Calculated properties

- α-Al2O3 [R-3c], In on Al's site, in its lowest form at each charge: DFT (r2SCAN) (remark: not checked against measurements) defect relaxation volume for q = 0 10.3 Å³, biaxial strain coefficient of the formation energy, (001) plane, tensile strain positive, charge state q = 0 -291 meV/%, strain coefficient of the formation energy for uniaxial stress along [100], tension positive, charge state q = 0 -103 meV/%
- zinc-blende SZn, (Al_Zn–Al_Zn) defect complex, energetically preferred configuration in each charge state: hybrid DFT (HSE06) (remark: the pair may not be bound; not checked against measurements) relaxation volume in charge state +2 with the Fermi level at the valence band maximum 6.1 Å³, trace of the relaxation volume tensor for q = +2, E_F at the CBM 26.4 Å³, lower bound over defect orientations of the formation energy change per unit tensile biaxial strain in the (001) plane, charge +2, Fermi level at VBM -26 meV/%, upper bound over defect orientations of the formation energy change per unit tensile biaxial strain in the (001) plane, charge +2, Fermi level at VBM -20 meV/%, lowest slope of formation energy vs. tensile strain among defect orientations, uniaxial stress along [110], charge +2, Fermi level at the valence band maximum -13 meV/%, upper limit over orientations of the formation energy vs. tensile strain slope, uniaxial stress along [110], charge +2, Fermi energy at the valence band edge -9 meV/%
- cubic Y2O3 [Ia-3], Ca on Y's site next to a vacancy of Y, in the lowest form on its migration path: DFT (r2SCAN) (remark: the pair may not be bound; a rival form or path lies close; an unsure charge correction; not checked against measurements) relaxation volume in charge state -4 with the Fermi level at the valence band maximum 18.9 Å³, trace of the relaxation volume tensor for q = -4, E_F at the CBM 1.4 Å³
- Al [No. 225], (V_Al–B_i) defect complex: DFT (r2SCAN) relaxation volume in a 216-site supercell 4.4 Å³, nearest defect atom–Al distance 2.10 Å, B defect to vacant-site-center distance 1.85 Å
- monoclinic HfO2 [P21/c], In on Hf's site next to interstitial H, in its lowest form at each charge: hybrid DFT (HSE06) (remark: the pair may not be bound; not checked against measurements) relaxation volume in charge state -2 with the Fermi level at the valence band maximum 7.6 Å³, trace of the relaxation volume tensor for q = -2, E_F at the CBM 7.5 Å³, sensitivity of the defect formation energy to biaxial tensile strain in the (001) plane, charge state -2, electron chemical potential at the VBM -180 meV/%, rate of change of formation energy with axial tensile strain, stress applied along [100] only, charge -2, electron chemical potential at the valence band maximum -152 meV/%
- rutile GeO2 [P42/mnm], Tc on Ge's site, in its lowest form at each charge: DFT (r2SCAN) (remark: not checked against measurements) defect relaxation volume for q = 0 5.9 Å³
- wurtzite ZnO [P63mc], interstitial S, in the lowest form on its migration path: DFT (r2SCAN) (remark: a rival form or path lies close; not checked against measurements) defect relaxation volume for q = 0 17.5 Å³
- 4H-CSi, (Sc_Si–Ga_Si) defect complex, energetically preferred configuration in each charge state: HSEsol (remark: the spin is unsure; not checked against measurements) defect relaxation volume for q = 0 12.4 Å³, biaxial strain coefficient of the formation energy, (001) plane, tensile strain positive, charge state q = 0 -403 meV/%, minimum ∂E_form/∂ε over orientations, uniaxial tension along [100] with lateral relaxation, charge state 0 -160 meV/%, rate of change of the formation energy with uniaxial-stress tensile strain along [100], q = 0, highest value over orientations -157 meV/%